DFT results

formula & space group & method & remark & E_form [eV/atom] \\
\hline
Zr3TiS8 & P-43m & HSE06 & - & -1.4 \\
Ca1 Co1 Ga4 Ni2 & R-3m & MACE-MPA-0 (machine-learned potential) & - & -0.4 \\
Cd1 Ge1 O3 & R-3c & r²SCAN & - & -1.6 \\
Zr6GaN & R-3 & MACE-MPA-0 (machine-learned potential) & - & -0.6 \\
Al2 Cu2 In1 Sc2 Sn1 & Cmmm & r2SCAN+SOC & doubtful: it includes the strain energy of another functional's geometry & -0.3 \\
Ta5Cu & C2/m & r²SCAN & - & 0.2 \\
Cd3 Mg1 Po4 & P-43m & r²SCAN & - & -0.5 \\
Li1 Ni5 & P-62m & MS0 & doubtful: it includes the strain energy of another functional's geometry & 0.1 \\
Fe2 Ni1 Pt2 Rh3 & Pmm2 & PBEsol & - & 0.0 \\
Ga2 Ir1 Mn2 Ni3 & P-4m2 & r²SCAN & - & -0.4 \\
In5 P4 Sb1 & R3m & PBEsol & - & -0.1 \\
Al1 C2 Ti1 V2 & P63/mmc & HSE06 & - & -0.8 \\
InGaNAs & Pm & PBEsol & - & 0.0 \\
Pd3 Zn8 & C2/m & PET-OMat-S (machine-learned potential) & - & -0.4 \\
TaNiCo4 & F-43m & MACE-MPA-0 (machine-learned potential) & - & -0.1 \\
In1 Rh4 Sc2 Zn1 & R-3m & r2SCAN+rVV10 & - & -0.9 \\
Al1 Au1 Mg3 Pt1 Y3 & P-6 & r²SCAN & - & -0.7 \\
Ge5 S2 Se1 Te2 & I4mm & WC & doubtful: it includes the strain energy of another functional's geometry & -0.1 \\
Cd1 Ge1 Mn2 O6 & R3 & r²SCAN & - & -1.9 \\
Mo6 Si1 Sn1 & P4/mmm & r²SCAN & - & 0.1 \\
Nb3 Te4 Zr2 & Cm & r²SCAN & - & -0.7 \\
In5AlP5Sb & P3m1 & vdW-DF2 & - & -0.3 \\
δ-Pd2Al3 & - & r²SCAN & - & -0.8 \\
Cu2 Ir1 Ni4 & C2/m & r²SCAN & - & 0.1 \\